First-principles data

Crystal; Symmetry; System; Functional; Remark; Result
MnSn; C2/m; -; r2SCAN; -; formation enthalpy -0.03 eV atom⁻¹
C10Br8N2; P21/c; -; evGW0@r²SCAN; -; calculated band gap 4.78 eV
intermetallic CrCoPd₆; P4/mmm; -; PBEsol; not the ground state; "elastic stiffness coefficient c13 162.7 GPa; elastic stiffness coefficient c33 247.1 GPa; elastic stiffness coefficient c44 106.0 GPa; highest spin moment of any atom 2.813 μ_B; Poisson's ratio (Voigt–Reuss–Hill average) 0.329; v_L (polycrystal) 5.140 km/s"
NaSbO₃; Cmcm; +2% uniaxial strain along [010], other dimensions held; SevenNet-l3i5 (machine-learned potential); -; "elastic strain energy 3.758 meV atom⁻¹; tension-positive uniaxial stress 4.913 GPa"
intermetallic TiNiAl₄; F222; -; MACE-MPA-0 (machine-learned potential); without LO-TO splitting; highest optical phonon frequency at Γ 352 cm⁻¹
intermetallic Sc₃TiPd₁₂; P3̄m1; -; HSE03; -; calculated band gap 0.00 eV
Zr3VC2P2; P-3m1; -; PBEsol; -; near-Fermi-level density of states (DOS, window half-width ≈ 0.4 eV) 0.427 states/eV per atom
Ca₅S₄Se; C2/m; -; HSE06; -; calculated minimum vertical band gap 3.748 eV
Ba₂WTiO₆ (barium tungsten titanium oxide); Fm3̄m; on the lattice of Sr2WTiO6; TM; -; calculated band gap 0.00 eV
KNbSe₂ (potassium niobium selenide); P6₃/mmc; -; PBEsol+DMFT; -; "largest long-lived d-shell local moment in the paramagnetic state 0.000 μ_B; max. d-shell μ_inst 1.697 μ_B"
MgRhCo₂C (magnesium rhodium cobalt carbide); P4/mmm; -; r2SCAN; -; net magnetic moment μ 0.42 μ_B/atom
YScSb (yttrium scandium antimonide); I4/mmm; -; N12; -; "near-Fermi-level density of states (DOS, window half-width ≈ 0.2 eV) 1.312 states/eV per atom; polycrystalline shear modulus in the Voigt-Reuss-Hill approximation 48.17 GPa; Young's modulus (Voigt–Reuss–Hill average) 119.3 GPa; elastic stiffness coefficient c11 112.2 GPa; elastic stiffness coefficient c12 58.12 GPa; elastic stiffness coefficient c13 45.77 GPa"
SnH3Cl; Cmc21; -; r²SCAN+D3(BJ); -; volume 17.9 Å^3/atom
SiO₂; P2₁2₁2₁; +0.5% biaxial strain in the (001) plane; r2SCAN; -; hole eff. mass (directional harmonic avg.) 1.789 m₀
Hg3Zn2Se5; Cm; -; PBEsol; -; formation enthalpy -0.37 eV atom⁻¹
LaSc₃As₄Se₄; Pm; -; MACE-MPA-0 (machine-learned potential); -; formation enthalpy -1.25 eV atom⁻¹
Mg3Y3PtAgAl; P-6; -; MACE-MPA-0 (machine-learned potential); -; incompressibility 60 GPa
Al4NbC5; I4/m; -; HSE06; -; formation enthalpy 0.33 eV atom⁻¹
CaPb4Se5; I4/m; on the lattice of CaPb4S5; HSE06; -; "strong-absorption edge at α = 10 × 10⁴ cm⁻¹ 1.972 eV; power reflection coefficient at 589 nm 41.66 %; refractive index at 589 nm 4.510; optical extinction coefficient at a wavelength of 589 nm 0.751; refractive index at 193 nm 1.349; optical extinction coefficient at a wavelength of 193 nm 1.985"
In5B2P5As2; Imm2; -; SevenNet-0+D3(BJ) (machine-learned potential); -; formation enthalpy 0.03 eV atom⁻¹
W₂AlC (tungsten aluminum carbide); P6₃/mmc; +2.25% shear strain between [11-20] and [0001]; r2SCAN; -; calculated band gap 0.00 eV
intermetallic Ir₅CoAl₄; P4/mmm; +0.5% biaxial strain in the (001) plane; PBEsol; -; "near-Fermi-level density of states (DOS, window half-width ≈ 0.2 eV) 0.535 states/eV per atom; spin polarization around the Fermi energy -58.24 %; highest spin moment of any atom 1.958 μ_B; magnetocrystalline anisotropy per atom (positive favours an easy axis over an easy plane) 0.324 meV atom⁻¹; magnetocrystalline anisotropy energy per unit volume (positive values favor an easy axis) 3.906 MJ/m³; orbital magnetic moment of the most magnetic element 0.025 μ_B"
TlRbSn₂O₃ (thallium rubidium tin oxide); R3̄m; on the lattice of CsRbSn2O3; r2SCAN; -; median energy of optical transitions 4.130 eV
ZrNi₂Si₂ (zirconium nickel silicide); I4/mmm; -2% biaxial strain in the (100) plane; HSE06; -; "near-Fermi-level density of states (DOS, window half-width ≈ 0.2 eV) 0.343 states/eV per atom; elastic strain energy 11.24 meV atom⁻¹; ⟨σ_∥⟩ (tension positive) -6.875 GPa"